DFT results

adsorbed layer of CHC on Si-terminated C54-TiSi2(111), supercell area of 1.36 nm² / RPBE//rev-vdW-DF2 (remark: not checked against measurements; the surface itself rearranges) / mean reaction energy per adsorbate for forming the adlayer from CH4(g) and H2(g), at 4.4 nm⁻² 3.69 eV / mean reaction energy per adsorbate for forming the adlayer from CH4(g) and H2(g), at 5.9 nm⁻² 3.66 eV / mean reaction energy per adsorbate for forming the adlayer from CH4(g) and H2(g), at 7.3 nm⁻² 3.76 eV / mean reaction energy per adsorbate for forming the adlayer from CH4(g) and H2(g), at 8.8 nm⁻² 3.87 eV / mean reaction energy per adsorbate for forming the adlayer from CH4(g) and H2(g), at 11.7 nm⁻² 4.01 eV
Co_Al at the (112)[1-10] symmetric tilt grain boundary in θ-CuAl2, solute coverage of one atom per 0.83 nm² / RPBE (remark: not checked against measurements; a lower, rearranged form isn't counted; the fracture surfaces are metastable) / change in ideal work of separation per segregant atom, Rice-Wang thermodynamic model, segregant at its most favourable site on either fracture surface (negative if embrittling) -0.03 eV
amorphous In-Zn mixed oxide with a molar In-to-Zn ratio of 1:1, O atom (bonded to 3 In; 2.57 Å from the defect) at an O vacancy holding two H (charge +2; as one H on metal and a hydroxyl; the missing O was bonded to 4 In; nearest metals In at 1.9 Å, In at 2.2 Å, In at 2.3 Å, In at 2.3 Å and Zn at 3.5 Å) / HSE06 on r2SCAN geometries (remark: such values missed their lab check; a learned potential made the glass) / electric quadrupole coupling constant C_Q of the O-17 nucleus -3.68 MHz
Mg-doped wurtzite BeO with Mg on 4.17% of cation sites, relaxed lattice parameters and positions (zero stress), one Be46Mg2O48 SQS, no configurational averaging / r2SCAN+rVV10 / cell volume per cation 14.00 Å^3 / c/a lattice parameter ratio 1.620 / average internal parameter u 0.3782
V_O defect in the interface region of a-HfO2 on a-InGa3Zn2O8, a-HfO2 side, 2.0 Å from interface 1, local coordination 3 Hf + 1 Zn / HISS (remark: one site in one model; includes a wider rearrangement of the stack; a charge may be bound only by the small cell; a lower structure may be missing; the same calculation in HSE06 missed its lab check) / effective electron correlation energy, U_eff, of the defect in charge state +1 -1.18 eV
H-covered 4H-SiC(11-20), neutral Ge atom on Si's site, 1.07 nm² cell / HSE06-D3(BJ)//r2SCAN+rVV10 (remark: r2SCAN+rVV10 missed its lab check) / segregation energy from the fifth atomic layer to the top atomic layer (negative if favourable) -0.24 eV / segregation energy from the fifth atomic layer to the second atomic layer (negative if favourable) -0.02 eV / segregation energy from the fifth atomic layer to the third atomic layer (negative if favourable) 0.00 eV / segregation energy from the fifth atomic layer to the fourth atomic layer (negative if favourable) 0.00 eV
Si3N4, Si PKA, β-Si3N4 structure, bonded to 4 N, 182-atom cell at 0 K, kicked along [0.18 -0.36 0.18 -1], 49° from pointing at a bonded neighbour, on a line that passes 0.8 Å from the Si atom 4.1 Å ahead, one trajectory after a recoil of 67.5 eV / RPBE on r2SCAN geometries (remark: not checked against measurements) / stored energy of the relaxed damage 9.07 eV
α-cristobalite SiO2(101) with 4.9 single silanols per nm², gain peak (mostly the bend of OH bonded to Mo and Si) in the infrared difference spectrum (after less before, reacting groups only, field normal to the surface, 20 cm-1 line width) of the step Mo(CO)6 → Mo(CO)5* + CO, 1.6 nm² cell / r2SCAN+rVV10 (remark: not checked against measurements; the product may have lower forms) / infrared intensity per cell of a single line as high as the gain peak 49 km/mol
breaking of the Si–C bond in Si(OH)3-CH2SiH3 (model cluster for SiC or SiCO) by aqueous HF, dissociative mechanism, 4 additional explicit waters, etchant concentration 1 mol/L / ωB97M-V/SMD//B3LYP-D4 (remark: this method missed its lab check) / Gibbs free energy of the reactant complex relative to the separated reactants at 25 °C 19.0 kJ/mol / Gibbs energy of the first transition state relative to the separated reactants (Si-C breaks and 2 H transfers, 25 °C) 160.2 kJ/mol / Gibbs energy of the reaction intermediate referenced to the infinitely separated reactants (after bond scission, with no group in its place, 25 °C) 123.5 kJ/mol / relative Gibbs energy of TS2 at 25 °C (forming Si–F bond, 2 H transfers, separated reactants = 0) 143.3 kJ/mol / free energy of the product complex with respect to the isolated reactants at 25 °C -81.2 kJ/mol
ferroelectric Pca21-phase ZrO2 with uncompensated V_O (3.12% of O sites), (001) film under -2% biaxial epitaxial strain, Zr32O62 cell / r²SCAN (remark: not checked against measurements) / average clamped static dielectric constant 24.2 / low-frequency dielectric constant along the growth direction at constant strain 26.4 / mean electronic dielectric constant 5.49 / static k value along the long a-axis at fixed strain 20.9 / static dielectric tensor component ε22 at constant strain 25.1 / εc at fixed strain (static, polar axis) 26.4
HfZrO4 (space group Pc), interstitial O, polar orthorhombic phase, Hf and Zr in alternate (001) planes, charge 0, at a 3-fold site of O, C1 symmetry, atom: the defect's O, with 1 O, 2 Hf and 2 Zr as neighbours / r²SCAN (remark: the structure may be metastable in r2SCAN) / Einstein frequency along the stiffest axis (all other atoms fixed) 761 cm⁻¹ / Einstein wavenumber along the intermediate principal axis (all other atoms fixed) 505 cm⁻¹ / lowest principal Einstein frequency of the atom with the rest of the lattice held fixed 294 cm⁻¹
Al(CH3)-covered Al/Rh-terminated RhAl(110), supercell area of 1.01 nm² / r2SCAN+rVV10//rev-vdW-DF2 (remark: not checked against measurements; at best metastable in rev-vdW-DF2) / E_form per adsorbate (mean, 9.9 nm⁻², reference states Al(s), CH4(g), H2(g)) -0.29 eV
fluorinated bixbyite In2O3(111), with 3.4 bridging F per nm² / PBEsol ΔSCF on r2SCAN+rVV10 geometries (remark: its lab check passed, but had no case like this) / O 1s core-level binding energy of an interior atom about 4 Å below the surface (relative to vacuum, calibrated against one experimental peak) 535.58 eV
transition state in the aqueous cleavage of the Si-Si bond of Si(OH)3-SiH3 (a cluster model of silicon) by HCl, 3 further explicit waters, etchant at 1 mol/L, its parts already together, direct path with no adduct; at this point: Si-Cl forms, Si-Si breaks and 2 H transfers / ωB97M-V/SMD//B3LYP-D4 / WBI of the Si–Si bond to the leaving group 0.23 / intrinsic atomic orbital partial charge on the central silicon atom 1.71 e / leaving-silicon IAO charge -0.26 e / Si-Cl Wiberg bond order (forming bond) 0.79
reaction AlH2(Cp)* → AlH2* + (Cp)* on Al-terminated Al3Ti(110) / r2SCAN+rVV10//rev-vdW-DF2 (remark: the same calculation in rev-vdW-DF2 missed its lab check; the saddle is mainly another motion than the bond's breaking) / Ea from the adsorbed reactant 0.87 eV / apparent activation energy relative to the gas-phase reactant -1.58 eV
initially bare Si(100), with buckled dimers (p(2×2)), after adding 13.5 F per nm², one impact of a neutral 25 eV Ar atom, incident along the normal, on a line that passes 1.99 Å from F 0.9 Å above the top and 1.23 Å from F 0.2 Å below the top, slab at 0 K, depths below the host's highest atom, negative above it / r2SCAN molecular dynamics (remark: one trajectory, not a mean) / projectile depth d(t = 32.7 fs) -0.33 angstrom / projectile depth d(t = 40.5 fs) 0.24 angstrom / projectile depth d(t = 89.6 fs) 1.30 angstrom / projectile depth d(t = 161.6 fs) -0.33 angstrom / projectile depth d(t = 215.6 fs) -1.92 angstrom / projectile depth d(t = 269.6 fs) -3.56 angstrom
reaction Ru(C2H5)Cp(CO)2* + H* → RuCp(CO)2* + C2H6* on Ru(0001) / RPBE//rev-vdW-DF2 / reaction barrier referenced to the separately adsorbed reactants 1.14 eV
InGaZnO4 with an amorphous structure, O atom (neighbours Ga at 2.03 Å (which has 5 O), Ga at 2.07 Å (5 O), In at 2.08 Å (5 O), In at 2.20 Å (6 O); 2.53 Å from the defect) at an O vacancy holding two H (charge +1; as two H on metals; the missing O was bonded to 3 In and 1 Zn; nearest metals Zn at 1.7 Å, In at 2.3 Å, In at 2.3 Å, In at 2.5 Å and Zn at 3.0 Å) / r²SCAN (remark: a learned potential made the glass; the structure isn't a minimum in HSE06; this form is never the stable one in HSE06) / ¹⁷O Fermi contact term -13.8 MHz / smallest-magnitude principal value of the ¹⁷O hyperfine tensor -3.2 MHz / ¹⁷O hyperfine principal value (intermediate in magnitude) -3.3 MHz / ¹⁷O hyperfine tensor eigenvalue of greatest magnitude -35.0 MHz
adatom of H on free-standing monolayer MoS2 (2H) under 2% biaxial tension / r2SCAN+rVV10 (remark: such values missed their lab check) / (+1/0) donor level above the valence band 0.84 eV / (+1/0) donor level below the conduction band 0.46 eV / ε(+1/0) vs. vacuum -5.18 eV
Al(CH3)3Cl* → Al(CH3)2Cl* + CH3* on Al/Ir-terminated IrAl(110) / optB88-vdW//rev-vdW-DF2 (remark: this method puts whole depositions too far uphill) / ΔE_rxn (species adsorbed separately) -1.01 eV
clean copper (111) surface, inhibitor layer of butylphosphonic acid (bound by BuPO3H2 → PC4H10O3* + ½ H2), 1.48 nm² supercell, coverage of 0.7 molecules/nm² / r2SCAN+rVV10 / ⟨d(O–Cu)⟩ for bonds to the surface 2.06 angstrom / mean Bader charge of the largest adsorbed fragment of a molecule -0.67 e / shift in the slab cell's dipole moment on inhibitor coverage, relative to the uninhibited surface (positive end towards vacuum counted as positive) 0.43 e Å
gaseous HfF(NMe2)3, name: tris(dimethylamido)fluorohafnium / B2GP-PLYP-D3(BJ)//ωB97X-D3(BJ) (remark: not checked against measurements) / ionisation energy (vertical) 8.08 eV / adiabatic ionisation energy 7.27 eV
transition state of the gas-phase oxidative addition Rh(acac)(CO) + CH3OH → RhH(CH3O)(acac)(CO), singlet path; acac: acetylacetonate / ωB97X-D3(BJ) / imaginary frequency magnitude 1024 cm⁻¹ / sum of Hirshfeld atomic charges Σq over the fragment from reactant 1 0.19 e
interstitial O in non-crystalline In-Zn oxide of metal ratio In:Zn = 5:1, at a site where it rests at charge 0 as a peroxide ion, with O bonded to In at 2.19 Å, In at 2.26 Å, In at 2.37 Å, and O bonded to In at 2.18 Å, Zn at 2.20 Å, In at 2.23 Å / HSE06 (relaxed in HSE06) (remark: a learned potential made the glass; not checked against measurements, and a related check on crystals missed; one site in one model) / (0/-2) transition level above the valence band 1.40 eV